DFT results

cuprostibite (dicopper antimonide) was studied in DFT (r2SCAN), where its density ρ equals 8.53 g cm⁻³, its atomisation energy per atom equals 3.41 eV/atom and its electronic DOS g(E_F) equals 0.273 per eV per atom. Experimentally, Cu2Sb (P4/nmm) has a density of 8.339 g/cm³.

Within DFT (r2SCAN), ZrHgTe2 (space group P63/mmc, #194) is found to have a density ρ of 6.92 g cm⁻³, a formation energy with respect to competing phases of 31 meV atom⁻¹, an atomisation energy per atom of 3.44 eV/atom and an electronic DOS g(E_F) of 0.14 per eV per atom.

Within DFT (r2SCAN), Fe2GeS4 (space group I-42m) is found to have a density ρ of 3.25 g cm⁻³ and an atomisation energy per atom of 3.91 eV/atom.

Ir2SrSiAs (space group P4/nmm, #129) was studied in DFT (r2SCAN), where its density ρ equals 10.32 g cm⁻³, its formation energy with respect to competing phases equals 66 meV atom⁻¹, its atomisation energy per atom equals 5.52 eV/atom and its electronic DOS g(E_F) equals 0.29 per eV per atom.

Cd2Hg5Se2I10 (space group Amm2, #38) was studied in DFT (PBE), where its density ρ equals 3.10 g cm⁻³, its formation energy with respect to competing phases equals 34 meV atom⁻¹ and its atomisation energy per atom equals 1.46 eV/atom.

Within DFT (r2SCAN), calcium dioxide (CaO2) (space group Pnnm, #58) is found to have a density ρ of 3.22 g cm⁻³, a formation energy with respect to competing phases of 70 meV atom⁻¹ and an atomisation energy per atom of 4.68 eV/atom. Experiment gives CaO2 (I4/mmm) a density of 3.23 g/cm³.

Within DFT (PBE), lithium borofluoride (LiBF4) (space group I41/amd, #141) is found to have a density ρ of 2.40 g cm⁻³, a formation energy with respect to competing phases of 65 meV atom⁻¹ and an atomisation energy per atom of 4.99 eV/atom. In the lab, LiBF4 (orthorhombic) shows a density of 1.967 g/cm³.

vanadium(IV) oxyfluoride (VOF2) (space group Cc, #9) was studied in r2SCAN+rVV10, where its density ρ equals 3.67 g cm⁻³, its formation energy with respect to competing phases equals 23 meV atom⁻¹ and its atomisation energy per atom equals 5.40 eV/atom. Experimentally, VOF2 (phase not stated) has a density of 3.396 g/cm³ (293 K, pycnometry).

2H-NbS2 (space group P63/mmc) was studied in r2SCAN+rVV10, where its density ρ equals 4.44 g cm⁻³. Measurements on it find a density of 4.41 g/cm³ (hexagonal).

Ruddlesden-Popper HfSr2O4 (space group I4/mmm, #139) was studied in hybrid DFT (HSE06), where its density ρ equals 6.51 g cm⁻³.

aluminum orthoarsenate (AlAsO4) (space group I41md, #109) was studied in DFT (r2SCAN), where its density ρ equals 5.12 g cm⁻³, its formation energy with respect to competing phases equals 22 meV atom⁻¹ and its atomisation energy per atom equals 5.12 eV/atom. When AlAsO4 (alarsite, P3121) is measured, the density is 3.32 g/cm³.

Within DFT (r2SCAN), Al4Hf2C5 (space group R-3m, #166) is found to have a density ρ of 6.71 g cm⁻³, a formation energy with respect to competing phases of 19 meV atom⁻¹, an atomisation energy per atom of 6.45 eV/atom and an electronic DOS g(E_F) of 0.158 per eV per atom.

Within DFT (r2SCAN), Au4Mg5Sc (space group Pmn21, #31) is found to have a density ρ of 8.50 g cm⁻³, a formation energy with respect to competing phases of 30 meV atom⁻¹, an atomisation energy per atom of 3.21 eV/atom and an electronic DOS g(E_F) of 0.39 per eV per atom.

VTcBr2Cl4 (space group C2/m) was studied in r2SCAN+U+rVV10, where its density ρ equals 3.68 g cm⁻³ and its formation energy with respect to competing phases equals -20 meV atom⁻¹.

silver chromium diselenide (AgCrSe2) (space group Fd-3m, #227) was studied in DFT (PBE), where its density ρ equals 6.59 g cm⁻³, its formation energy with respect to competing phases equals 97 meV atom⁻¹, its atomisation energy per atom equals 3.26 eV/atom and its electronic DOS g(E_F) equals 0.09 per eV per atom.

IrYSi (space group Pnma, #62) was studied in DFT (r2SCAN), where its density ρ equals 9.56 g cm⁻³, its formation energy with respect to competing phases equals -23 meV atom⁻¹, its atomisation energy per atom equals 6.45 eV/atom and its electronic DOS g(E_F) equals 0.33 per eV per atom.

Within r2SCAN+rVV10, BiYO2Br2 (space group P4mm, #99) is found to have a density ρ of 6.64 g cm⁻³, a formation energy with respect to competing phases of 4 meV atom⁻¹ and an atomisation energy per atom of 4.84 eV/atom.

Within DFT (r2SCAN), YMn3CoB (space group P6/mmm) is found to have a density ρ of 6.32 g cm⁻³, an atomisation energy per atom of 4.30 eV/atom and an electronic DOS g(E_F) of 0.61 per eV per atom.

Within r2SCAN+rVV10, NbTlS3 (space group Pnma, #62) is found to have a density ρ of 5.71 g cm⁻³, a formation energy with respect to competing phases of 1 meV atom⁻¹ and an atomisation energy per atom of 4.59 eV/atom.

VRuO5 (space group Cc, #9) was studied in r2SCAN+U, where its density ρ equals 5.29 g cm⁻³ and its formation energy with respect to competing phases equals 28 meV atom⁻¹.

Within DFT (r2SCAN), Al4Si2C5 (space group R-3m, #166) (no spin) is found to have a density ρ of 3.07 g cm⁻³ and an atomisation energy per atom of 5.79 eV/atom.

rock-salt germanium(II) sulfide (space group Fm-3m, #225) was studied in DFT (PBE), where its density ρ equals 4.33 g cm⁻³, its atomisation energy per atom equals 3.61 eV/atom and its electronic DOS g(E_F) equals 0.00 per eV per atom. When GeS (Pnma) is measured, the cohesive energy is 3.71 eV per atom (heats of formation). When GeS (amorphous) is measured, the density is 3.31 g/cm³ (freshly precipitated powder).

Within DFT (r2SCAN), NiSbO4 (space group I41md) is found to have a density ρ of 6.44 g cm⁻³, a formation energy with respect to competing phases of 29 meV atom⁻¹, an atomisation energy per atom of 4.43 eV/atom and an electronic DOS g(E_F) of 0.07 per eV per atom.

Within DFT (r2SCAN), Sr2NiSbO6 (space group R-3) is found to have a density ρ of 6.23 g cm⁻³, a formation energy with respect to competing phases of 45 meV atom⁻¹, an atomisation energy per atom of 4.94 eV/atom and an electronic DOS g(E_F) of 0.18 per eV per atom.